DFT results

With DFT-PBE, we obtain for Sr2AgGaO4 [P4/mmm] an E_f of -1.96 eV atom⁻¹. Calculations on VInSr2S6 [Pmm2] with vdW-DF2 (remark: doubtful: it includes the strain energy of another functional's geometry) yield an E_f of -1.40 eV atom⁻¹.